{"formula": "lone Co atom adsorbed on Cu(111) with both in-plane lattice constants expanded by 1.5%", "xc": "r2SCAN+rVV10", "remark": "this method missed its lab check on metal adatoms", "Eb of the adatom relative to the free atom (negative = bound) [eV]": -3.147}
{"formula": "single Ru adatom on Ru(0001) at +1.5% biaxial strain", "xc": "RPBE", "remark": "the same calculation in r2SCAN+rVV10 missed its lab check on metal adatoms", "Eb of the adatom relative to the free atom (negative = bound) [eV]": -4.925}
{"formula": "a single Mo adatom on W(110) with Pb in a quarter of its top layer", "xc": "RPBE", "remark": "the same calculation in r2SCAN+rVV10 missed its lab check on metal adatoms; the adatom is metastable, as it's lower once it enters or rearranges the surface; the added element's arrangement is assumed", "Eb of the adatom relative to the free atom (negative = bound) [eV]": -4.224}
{"formula": "single W atom adsorbed on a two-monolayer pseudomorphic W film on Mo(110)", "xc": "PBEsol", "remark": "the same calculation in r2SCAN+rVV10 missed its lab check on metal adatoms; the added element's arrangement is assumed", "Eb of the adatom relative to the free atom (negative = bound) [eV]": -7.517}
{"formula": "a single Co adatom on one layer of pseudomorphic Mo on Ta(110)", "xc": "PBEsol", "remark": "the same calculation in r2SCAN+rVV10 missed its lab check on metal adatoms; the added element's arrangement is assumed", "Eb of the adatom relative to the free atom (negative = bound) [eV]": -4.950}
{"formula": "isolated Ge atom on H–Si(111) with one H bonded to every outermost Si atom", "xc": "rev-vdW-DF2", "remark": "not checked against measurements; it has partly or wholly broken a bond of the surface", "Eb of the adatom relative to the free atom (negative = bound) [eV]": -2.025}
{"formula": "single Mo atom adsorbed on the Rh(111) surface at 1/4 ML O coverage", "xc": "PBEsol", "remark": "the same calculation in r2SCAN+rVV10 missed its lab check on metal adatoms; the adatom is metastable, as it's lower once it enters or rearranges the surface; the added element's arrangement is assumed", "Eb of the adatom relative to the free atom (negative = bound) [eV]": -6.442}
{"formula": "a single Si adatom on TiN(111), with a full layer of O in the places of the next N", "xc": "rev-vdW-DF2", "remark": "not checked against measurements; an idealized termination", "Eb of the adatom relative to the free atom (negative = bound) [eV]": -4.098}